With r2SCAN, we obtain for an O atom (bonded to 2 Ga and 1 Zn; 3.42 Å from the defect) at interstitial H (charge +1; as a hydroxyl; nearest metals Ga at 2.6 Å, In at 2.6 Å, Zn at 2.6 Å, Zn at 2.9 Å and Ga at 3.2 Å) in amorphous InGaZnO4 (remark: not checked against measurements; a learned potential made the glass; includes a lasting rearrangement of the glass; without the cell's charged background, about 0.2 eV higher per unit of positive charge; with the core hole its sign may differ) an initial-state O 1s core-level binding energy shift relative to the O average in the defect-free film of 0.25 eV and an O 1s BE shift (initial state only, same atom, defective minus pristine) of -0.21 eV.